{"compound": "an In vacancy with added 2 H near the interface of amorphous HfO2 on amorphous In2O3", "system": "3.0 Å into the amorphous In2O3 from interface 1", "method": "HSE06", "remark": "one site in one model; includes a wider rearrangement of the stack; a broken-symmetry spin state; not checked against measurements", "total detachment energy of 2 H to free atoms at unchanged charge state +2 [eV]": 8.32}